Calculated properties

As, 2D form by DFT-LDA → vacuum work function 4.18 eV
VOCl, 2D form, in-plane εxx = εyy = +2% by GGA-PBEsol → vacuum work function 5.35 eV
CuO, 2D form, in the unit cell of SnO by GGA-PBE → vacuum work function 3.98 eV
TiCl2, 2D form by GGA-PBE → vacuum work function 4.15 eV
MoReTe4, sheet by GGA-PBE → vacuum work function 4.40 eV
TaMoTe4, sheet, +1% biaxial strain in its plane by GGA-PBE → vacuum work function 4.99 eV
CuSn3O4, sheet, +6% uniaxial strain in its plane, at right angles to a shortest lattice vector, other dimensions held by GGA-PBEsol (remark: doubtful) → vacuum work function 4.93 eV
MoHfS4, 2D form by DFT-LDA → vacuum work function 6.40 eV
NbTeSe, 2D form by DFT-LDA → vacuum work function 5.46 eV
Si, 2D form by r²SCAN → vacuum work function 4.68 eV
HfTaSe4, 2D form, +1% in-plane uniaxial strain perpendicular to the shortest lattice vector by GGA-PBEsol → vacuum work function 4.92 eV
GeTe2, 2D form by GGA-PBE → vacuum work function 4.26 eV
Ti2MoReSeS7, 2D form by GGA-PBE (remark: doubtful) → vacuum work function 5.77 eV
ordered SnCdPI0.5Br0.5, 2D form, in the unit cell of Sn2Ge2P2IBr by DFT-LDA (remark: doubtful) → vacuum work function 5.00 eV
Hf3VSe8, 2D form, in-plane εxx = εyy = +1.6% by r²SCAN (remark: doubtful) → vacuum work function 5.42 eV
ordered NiSe0.5Te0.5, 2D form, uniaxial strain εxx = +2.4%, x ∥ shortest lattice vector by GGA-PBE (remark: doubtful) → vacuum work function 4.90 eV
ZrTiSe4, sheet, +0.5% biaxial strain in its plane by GGA-PBEsol → vacuum work function 5.36 eV
CuTe, 2D form, in-plane εxx = εyy = +3% by GGA-PBE → vacuum work function 4.75 eV
MoReSe4, 2D form, -0.8% in-plane uniaxial strain perpendicular to the shortest lattice vector by r²SCAN → vacuum work function 4.44 eV
ReSSe, 2D form by DFT-LDA (remark: doubtful) → vacuum work function 4.58 eV
MnCl3, 2D form, in the unit cell of TiCl3 by GGA-PBE → vacuum work function 6.38 eV
C, 2D form by r²SCAN (remark: doubtful) → vacuum work function 4.27 eV
H2FeO2, 2D form, in-plane εxx = εyy = +1% by DFT-LDA → vacuum work function 1.42 eV
MoReS2Se2, 2D form by r²SCAN (remark: doubtful) → vacuum work function 4.15 eV